crystal, symmetry, theory, remark, energy of mixing from PdCu and YCu in the Pm-3m structure [meV/atom]
cubic YPdCu2, Fm-3m, r2SCAN, doubtful: the cell and its end members may not have kept one structure, -131.0